Simulation summary

We ran RPBE on the rock-salt scandium nitride(110) surface (Fm-3m, #225) (11.1 Å thick) and found that its DOS near E_F (about ±0.2 eV) is 0.055 states/eV per atom.